Formula & Symmetry & System & Functional & Result \\
\hline
Ag2ZnSnSTe3 & Cm & bismuth substitutional on tellurium (site 2 of 2), 1-in-12 replacement & r2SCAN & lattice parameter along the a axis 8.159 Å; unit cell dimension b 8.863 Å; cell parameter along the c axis 7.681 Å; average nearest-neighbor distance at the 4-coordinate dopant site 2.903 Å; change in cell volume per atom -0.278 % \\
ordered Ga0.8Al0.2P0.6Sb0.4(010) slab & Cm & 6.1-Å-thick slab & LDA & CBM depth below vacuum 5.02 eV \\